Computed values

Au1 Mg2 Ni1 in Fm-3m / r2SCAN meta-GGA / formation energy per atom -0.33 eV/atom
Ag1 Ca1 Zn2 in R3m / WC / formation energy per atom -0.21 eV/atom
InGaSb2P4 in Amm2 / LAK (remark: doubtful: it includes the strain energy of another functional's geometry) / formation energy per atom 0.10 eV/atom
Co2 Ga1 Zn1 in Fm-3m / TPSS / formation energy per atom -0.22 eV/atom